Relaxed structures from a DFT study of interstitial Cu at the In core of the 90° Shockley partial in InP (F-43m)

They can include metastable forms and reference structures, such as a clean host or a free molecule. Learned potentials proposed many of the starting structures, and made any amorphous part.

The defect in the dipole's cell (CuIn288P288, net moment 1 μB), relaxed in r2SCAN:
577
Lattice="20.4103 -20.5032 0.021 22.9027 20.5032 -0.0398 0 0 16.707" pbc="T T T"
In 23.607 -16.652 0.02
P 16.28 -14.092 0.012
P 23.511 -14.095 0.01
In 18.697 -13.237 0.012
P 11.418 -10.668 0.023
P 18.675 -10.674 0.006
In 21.089 -9.822 0.005
P 21.137 -7.262 0.001
P 28.303 -7.275 0
In 8.949 -6.374 0.014
In 23.547 -6.4 0
In 30.701 -6.432 0.019
P 30.774 -3.872 0.001
P 37.686 -3.922 -0.003
P 8.849 -3.812 0.013
In 3.959 -2.981 0.01
In 1.101 0.431 0.014
In 8.143 0.431 0.02
P 36.876 2.936 -0.003
P 22.079 2.991 -0.012
P 15.05 3.169 -0.003
In 39.286 3.85 -0.022
In 17.429 3.936 0.004
In 24.499 3.864 -0.015
P 24.605 6.42 -0.008
P 31.885 6.359 0.035
P 17.462 6.471 0.006
In 34.307 7.248 -0.005
In 12.669 7.266 -0.015
In 19.854 7.301 -0.005
In 27.027 7.265 -0.002
P 12.652 9.801 -0.01
P 19.85 9.847 0.002
P 27.056 9.827 -0.007
In 15.048 10.638 0.031
In 22.246 10.7 -0.01
In 29.475 10.683 0.006
P 29.439 13.248 -0.015
P 22.185 13.255 -0.015
In 17.389 14.037 -0.006
In 24.588 14.105 -0.02
P 24.453 16.661 -0.035
In 19.631 17.498 -0.028
P 3.525 -0.443 0.081
In 14.495 0.681 0.099
In 31.875 3.775 0.102
P 15.005 13.181 0.081
In 33.174 -3.071 0.263
P 33.922 -0.616 0.876
In 11.905 0.574 1.684
P 35.997 -0.615 1.767
P 12.755 -3.738 1.938
In 12.673 -6.322 2.031
In 15.269 -2.912 2.046
P 30.037 -0.496 1.996
P 15.803 -0.392 2.043
In 25.383 0.442 1.99
In 6.757 3.904 2.046
In 9.069 7.283 2.045
P 17.622 -17.507 2.097
In 20.028 -16.646 2.103
P 19.912 -14.091 2.098
P 27.087 -14.056 2.074
In 15.028 -13.27 2.102
In 22.317 -13.238 2.098
P 15.038 -10.688 2.094
P 22.287 -10.682 2.091
P 29.454 -10.682 2.082
In 31.862 -9.889 2.092
In 10.214 -9.77 2.116
In 17.463 -9.824 2.096
In 24.686 -9.82 2.093
P 31.846 -7.356 2.09
P 17.518 -7.254 2.096
P 24.721 -7.267 2.086
P 10.228 -7.18 2.102
In 19.946 -6.404 2.091
In 27.123 -6.426 2.084
P 27.225 -3.869 2.072
P 5.221 -3.815 2.108
P 20.097 -3.844 2.092
In 36.513 -3.122 2.102
In 22.524 -2.97 2.077
In 29.621 -3.035 2.085
In 7.64 -2.916 2.138
P 22.938 -0.429 2.055
In 4.777 0.435 2.137
In 18.218 0.439 2.07
In 40.842 0.447 2.052
P 4.398 2.981 2.076
P 18.52 2.989 2.089
P 25.713 2.989 2.06
P 11.425 3.066 2.071
In 35.543 3.713 2.085
In 28.171 3.819 2.068
In 20.917 3.858 2.084
In 13.807 3.955 2.06
P 35.509 6.316 2.07
P 21.013 6.415 2.086
P 28.247 6.39 2.079
P 13.846 6.484 2.093
In 30.68 7.237 2.127
In 16.255 7.274 2.095
In 23.415 7.282 2.084
P 16.248 9.815 2.115
P 23.441 9.841 2.082
P 30.706 9.821 2.094
In 18.64 10.671 2.092
In 25.851 10.698 2.081
P 18.584 13.221 2.092
P 25.812 13.26 2.072
In 20.97 14.09 2.076
In 28.227 14.126 2.077
P 20.835 16.643 2.059
In 23.22 17.512 2.052
P 22.838 20.058 2.054
In 34.227 -6.527 2.215
P 7.237 -0.373 2.245
P 33.035 2.877 2.238
P 34.164 -3.995 2.384
In 32.355 0.398 2.634
P 12.375 -0.478 3.933
In 28.828 0.423 4.035
In 37.097 0.422 3.994
In 11.622 -2.947 4.094
P 26.44 -0.444 4.128
P 39.578 -0.438 4.077
P 14.936 2.996 4.136
In 39.284 3.837 4.139
P 10.261 6.498 4.143
P 24.435 16.649 4.144
In 19.637 17.529 4.139
P 21.229 -17.516 4.187
In 23.627 -16.657 4.19
P 16.278 -14.104 4.183
P 23.509 -14.104 4.185
In 18.695 -13.245 4.184
In 25.902 -13.248 4.182
P 11.422 -10.681 4.195
P 18.678 -10.683 4.179
P 25.857 -10.699 4.179
In 28.254 -9.873 4.176
In 13.835 -9.776 4.174
In 21.091 -9.83 4.179
P 21.141 -7.271 4.174
P 28.251 -7.334 4.175
P 13.863 -7.188 4.153
In 30.662 -6.586 4.184
In 16.309 -6.358 4.173
In 23.547 -6.403 4.173
In 9.024 -6.251 4.194
P 30.64 -4.067 4.158
P 37.701 -3.898 4.203
P 16.426 -3.787 4.172
P 23.685 -3.848 4.164
P 9.051 -3.639 4.199
In 3.933 -2.989 4.186
In 18.899 -2.962 4.171
In 26.093 -2.991 4.16
P 3.535 -0.446 4.176
P 19.321 -0.425 4.196
In 1.128 0.435 4.157
In 14.76 0.436 4.2
In 21.766 0.438 4.158
P 29.36 2.944 4.178
P 22.093 2.987 4.165
P 36.851 2.97 4.157
P 7.878 3.113 4.157
In 17.333 3.847 4.168
In 24.514 3.854 4.153
In 10.259 3.967 4.171
P 17.416 6.4 4.182
P 24.621 6.418 4.164
P 31.88 6.351 4.237
In 34.31 7.231 4.164
In 12.66 7.303 4.179
In 19.814 7.258 4.172
In 27.041 7.278 4.164
P 12.645 9.837 4.177
P 19.831 9.812 4.176
P 27.081 9.848 4.164
In 15.055 10.625 4.211
In 22.227 10.681 4.17
In 29.503 10.728 4.174
P 22.174 13.237 4.164
P 29.505 13.312 4.159
In 17.392 14.054 4.186
In 24.575 14.094 4.158
In 31.858 3.767 4.321
P 15.025 13.159 4.258
In 8.354 0.595 4.372
In 32.929 -3.114 4.463
P 32.245 -0.635 5.106
In 10.83 0.589 5.654
P 30.167 -0.636 5.947
P 36.124 -0.493 6.143
P 17.526 -7.246 6.249
P 20.101 -3.845 6.248
In 29.581 -3.128 6.233
P 22.932 -0.435 6.245
In 40.821 0.433 6.16
In 25.346 0.456 6.238
P 11.442 3.028 6.204
In 20.903 3.846 6.248
In 13.827 3.873 6.239
In 28.137 3.851 6.24
P 13.841 6.423 6.246
In 9.066 7.284 6.247
In 23.411 7.268 6.25
P 25.801 13.242 6.244
In 20.97 14.096 6.25
In 28.214 14.102 6.241
P 20.832 16.653 6.23
In 23.219 17.523 6.231
P 22.852 20.072 6.201
P 17.602 -17.516 6.27
In 20.016 -16.659 6.274
P 19.904 -14.1 6.275
P 27.085 -14.064 6.286
In 15.071 -13.228 6.272
In 22.312 -13.249 6.275
P 15.055 -10.659 6.257
P 22.279 -10.691 6.271
P 29.453 -10.679 6.272
In 31.857 -9.87 6.292
In 10.218 -9.775 6.282
In 17.478 -9.809 6.263
In 24.678 -9.831 6.266
P 24.707 -7.279 6.265
P 31.844 -7.335 6.297
P 10.23 -7.184 6.278
In 27.112 -6.459 6.27
In 19.952 -6.401 6.258
In 12.671 -6.316 6.266
P 27.188 -3.906 6.261
P 5.197 -3.846 6.264
P 12.743 -3.728 6.274
In 22.527 -2.975 6.253
In 36.5 -3.036 6.273
In 7.603 -2.923 6.268
In 15.251 -2.919 6.292
P 6.99 -0.431 6.302
In 4.619 0.427 6.296
In 18.141 0.436 6.301
P 4.38 2.984 6.267
P 18.496 2.981 6.257
P 25.695 2.999 6.251
In 35.634 3.839 6.28
In 6.749 3.892 6.271
P 21.006 6.405 6.257
P 28.237 6.413 6.259
P 35.557 6.403 6.256
In 16.238 7.254 6.273
In 30.669 7.262 6.303
P 16.244 9.799 6.296
P 23.436 9.828 6.255
P 30.702 9.838 6.269
In 18.637 10.655 6.264
In 25.847 10.681 6.251
P 18.591 13.204 6.264
In 34.236 -6.519 6.36
P 15.684 -0.383 6.404
P 33.216 2.937 6.417
P 34.184 -3.982 6.466
In 33.821 0.449 6.814
P 10.556 -0.458 8.011
In 29.118 0.429 8.178
In 37.347 0.396 8.189
P 13.898 -7.24 8.325
In 16.335 -6.396 8.348
P 16.483 -3.84 8.341
P 23.69 -3.838 8.345
In 18.931 -2.986 8.345
In 26.099 -2.963 8.34
In 11.262 -2.925 8.259
P 19.368 -0.453 8.339
P 39.742 -0.451 8.29
P 26.626 -0.436 8.255
In 21.772 0.442 8.326
P 36.876 2.936 8.35
P 7.938 2.984 8.334
P 22.081 2.99 8.34
P 29.394 2.972 8.306
P 15.017 3.113 8.339
In 39.287 3.85 8.331
In 10.299 3.89 8.303
In 17.394 3.909 8.35
In 24.5 3.864 8.337
P 10.264 6.433 8.321
P 24.605 6.419 8.345
In 34.307 7.246 8.348
In 12.662 7.256 8.333
In 19.841 7.288 8.348
P 12.651 9.794 8.342
P 27.054 9.825 8.346
In 22.24 10.694 8.343
P 29.436 13.244 8.338
P 22.181 13.25 8.339
In 17.388 14.034 8.347
In 24.584 14.102 8.333
P 24.451 16.658 8.318
In 19.631 17.497 8.324
P 21.217 -17.518 8.366
In 23.611 -16.654 8.37
P 16.28 -14.092 8.366
P 23.514 -14.096 8.365
In 18.697 -13.236 8.364
In 25.897 -13.2 8.359
P 11.417 -10.67 8.376
P 18.673 -10.672 8.357
P 25.875 -10.655 8.358
In 13.844 -9.811 8.352
In 21.088 -9.821 8.357
In 28.283 -9.834 8.366
P 21.134 -7.26 8.353
P 28.303 -7.28 8.361
In 8.946 -6.38 8.368
In 23.545 -6.399 8.352
In 30.7 -6.432 8.374
P 30.773 -3.872 8.356
P 37.686 -3.924 8.35
P 8.844 -3.822 8.365
In 3.956 -2.985 8.361
P 3.521 -0.447 8.408
In 1.099 0.43 8.358
In 8.178 0.412 8.375
P 17.449 6.449 8.358
P 31.884 6.358 8.388
In 27.027 7.263 8.351
P 19.843 9.837 8.355
In 15.045 10.633 8.383
In 29.473 10.68 8.359
P 15.004 13.177 8.434
In 14.572 0.601 8.522
In 31.874 3.774 8.455
In 33.172 -3.07 8.617
P 33.921 -0.617 9.23
In 12.079 0.569 9.751
P 35.997 -0.616 10.122
P 12.757 -3.741 10.268
P 30.034 -0.496 10.349
In 25.388 0.443 10.342
P 19.911 -14.091 10.45
P 27.091 -14.061 10.434
In 22.315 -13.238 10.449
P 15.037 -10.689 10.449
P 22.284 -10.681 10.444
P 29.459 -10.711 10.448
In 31.859 -9.895 10.442
In 17.462 -9.824 10.449
In 24.683 -9.819 10.446
P 31.844 -7.361 10.443
P 24.719 -7.266 10.44
In 19.944 -6.404 10.444
In 27.121 -6.424 10.44
In 12.674 -6.318 10.377
P 27.223 -3.867 10.427
P 20.097 -3.843 10.446
In 22.523 -2.968 10.43
In 29.619 -3.035 10.439
In 15.28 -2.925 10.406
P 22.945 -0.428 10.408
In 40.841 0.445 10.403
P 4.392 2.979 10.434
P 11.453 3 10.377
P 18.521 2.984 10.433
P 25.715 2.99 10.413
In 35.543 3.713 10.439
In 28.172 3.82 10.421
In 6.751 3.902 10.388
In 13.805 3.945 10.405
In 20.915 3.858 10.433
P 35.508 6.316 10.424
P 21.013 6.414 10.437
P 28.247 6.39 10.432
P 13.848 6.475 10.437
In 9.087 7.246 10.422
In 16.254 7.27 10.447
In 23.414 7.281 10.436
P 23.439 9.839 10.434
P 30.706 9.82 10.447
In 18.638 10.668 10.445
In 25.849 10.695 10.434
P 18.582 13.218 10.445
P 25.808 13.256 10.425
In 20.968 14.088 10.429
In 28.222 14.118 10.43
P 20.833 16.642 10.412
In 23.218 17.51 10.405
P 22.838 20.057 10.401
P 17.621 -17.508 10.45
In 20.027 -16.646 10.454
In 15.028 -13.27 10.455
In 10.214 -9.77 10.469
P 17.516 -7.255 10.451
P 10.23 -7.181 10.454
P 5.212 -3.824 10.462
In 36.513 -3.123 10.455
In 7.636 -2.941 10.491
P 15.904 -0.433 10.459
In 4.742 0.43 10.472
In 18.281 0.429 10.451
In 30.681 7.236 10.481
P 16.247 9.811 10.466
In 34.225 -6.53 10.567
P 7.189 -0.402 10.563
P 33.034 2.877 10.592
P 34.164 -3.998 10.736
In 32.354 0.398 10.987
P 12.356 -0.471 12.124
In 37.099 0.421 12.348
In 11.647 -2.928 12.426
P 39.581 -0.438 12.431
In 28.829 0.424 12.39
P 21.224 -17.517 12.541
In 23.618 -16.655 12.543
P 16.277 -14.104 12.537
P 23.505 -14.103 12.538
In 18.694 -13.245 12.537
In 25.897 -13.247 12.533
P 11.421 -10.681 12.549
P 18.676 -10.684 12.533
P 25.855 -10.698 12.532
In 28.256 -9.878 12.529
In 13.834 -9.773 12.527
In 21.089 -9.829 12.532
P 21.139 -7.271 12.528
P 28.251 -7.338 12.528
P 13.862 -7.186 12.504
In 30.661 -6.588 12.537
In 16.31 -6.364 12.533
In 23.544 -6.402 12.525
In 9.026 -6.25 12.546
P 30.639 -4.068 12.511
P 16.43 -3.798 12.537
P 23.683 -3.846 12.518
P 9.062 -3.637 12.548
In 3.929 -2.994 12.539
In 18.9 -2.963 12.528
In 26.091 -2.987 12.513
P 3.524 -0.45 12.527
P 26.44 -0.441 12.483
In 1.118 0.434 12.509
In 14.726 0.421 12.539
In 21.796 0.44 12.524
P 29.361 2.945 12.533
P 14.945 2.989 12.478
P 22.097 2.99 12.516
P 36.851 2.969 12.51
P 7.874 3.127 12.52
In 10.305 3.848 12.492
In 17.339 3.842 12.513
In 39.283 3.837 12.492
In 24.517 3.856 12.505
P 10.286 6.404 12.514
P 17.42 6.398 12.532
P 24.623 6.42 12.516
In 34.31 7.232 12.518
In 12.661 7.294 12.52
In 19.817 7.258 12.524
In 27.043 7.279 12.517
P 12.64 9.827 12.527
P 19.832 9.812 12.529
P 27.082 9.849 12.517
In 22.228 10.68 12.523
In 29.504 10.728 12.527
P 22.173 13.237 12.517
P 29.506 13.312 12.512
In 17.39 14.052 12.539
In 24.573 14.092 12.511
P 24.432 16.647 12.498
In 19.637 17.528 12.492
P 37.701 -3.9 12.556
P 19.365 -0.432 12.576
P 31.88 6.351 12.591
In 15.051 10.62 12.561
P 15.023 13.155 12.61
In 8.151 0.605 12.703
In 31.858 3.767 12.675
In 32.929 -3.115 12.815
P 32.246 -0.635 13.458
In 10.689 0.477 13.741
P 30.168 -0.636 14.301
P 36.125 -0.493 14.496
In 40.823 0.432 14.516
P 17.6 -17.517 14.624
In 20.013 -16.659 14.628
P 19.901 -14.101 14.628
P 27.084 -14.056 14.638
In 15.07 -13.226 14.626
In 22.307 -13.248 14.628
P 15.054 -10.657 14.611
P 22.277 -10.69 14.624
P 29.457 -10.696 14.618
In 31.857 -9.874 14.643
In 10.218 -9.772 14.635
In 17.478 -9.812 14.619
In 24.675 -9.829 14.616
P 17.528 -7.25 14.609
P 24.706 -7.277 14.616
P 31.844 -7.338 14.649
P 10.232 -7.18 14.631
In 27.11 -6.454 14.618
In 19.953 -6.403 14.614
In 12.672 -6.309 14.615
P 27.188 -3.902 14.612
P 5.196 -3.848 14.618
P 20.103 -3.847 14.605
P 12.744 -3.718 14.621
In 29.582 -3.127 14.586
In 22.528 -2.975 14.609
In 36.5 -3.037 14.626
In 7.608 -2.942 14.612
In 15.252 -2.908 14.648
P 22.943 -0.436 14.614
In 18.138 0.442 14.647
In 25.354 0.458 14.6
P 4.375 2.986 14.62
P 11.549 2.968 14.614
P 18.499 2.987 14.61
P 25.695 3.002 14.605
In 20.907 3.847 14.599
In 35.634 3.839 14.634
In 6.738 3.906 14.635
In 13.901 3.933 14.581
In 28.138 3.853 14.595
P 21.009 6.407 14.611
P 28.237 6.415 14.613
P 35.556 6.403 14.61
P 13.858 6.467 14.597
In 9.077 7.262 14.587
In 16.261 7.274 14.623
In 23.414 7.269 14.603
P 16.251 9.815 14.648
P 23.438 9.829 14.608
P 30.703 9.84 14.622
In 18.644 10.664 14.617
In 25.849 10.681 14.605
P 18.593 13.211 14.617
P 25.801 13.242 14.597
In 20.972 14.1 14.603
In 28.214 14.1 14.594
P 20.833 16.656 14.584
In 23.219 17.524 14.585
P 22.855 20.074 14.56
In 34.236 -6.521 14.713
P 6.944 -0.453 14.681
P 15.677 -0.37 14.746
In 4.577 0.428 14.658
In 30.669 7.263 14.657
P 34.184 -3.983 14.819
P 33.217 2.937 14.771
In 33.823 0.449 15.166
Cu 12.049 1.105 15.859
P 10.523 -0.489 16.4
In 29.121 0.43 16.533
In 37.348 0.397 16.541
In 11.282 -2.954 16.63
P 39.743 -0.45 16.645
P 26.63 -0.436 16.614
P 21.216 -17.518 16.72
In 25.891 -13.195 16.711
P 25.874 -10.651 16.707
In 13.843 -9.806 16.706
In 28.281 -9.827 16.702
P 13.896 -7.233 16.679
In 16.334 -6.392 16.703
P 16.48 -3.834 16.696
P 23.692 -3.84 16.699
In 18.93 -2.985 16.699
In 26.1 -2.963 16.694
P 19.352 -0.449 16.694
In 21.762 0.444 16.684
P 7.945 2.997 16.682
P 29.395 2.973 16.66
In 10.307 3.9 16.66
P 10.271 6.44 16.672
